Within PBEsol, Ag6Te2Se6BrCl (R3m) is found to have a mean electron effective mass of 0.19 m_e.
Within r²SCAN+D3(BJ), a neutral missing oxygen atom in YV₄Cu₃O₁₂ (Im3̄, No. 204) (40 atoms per supercell) is found to have a density of states within about 0.4 eV of the Fermi level of 0.315 states/eV per atom, a spin polarisation near the Fermi level of 99.20 %, a net spin moment of the cell of 6 μB and a largest spin moment on one atom of 1.046 μB.